Calculated properties

| Crystal | Space group | Method | Width of hyperbolic range [eV] | Mean interband ε2 from 800 to 2500 nm |
|---|---|---|---|---|
| In₂Pt₃NiLa₂ | P3m1 | DFT (r2SCAN) | 0.00 | 32 |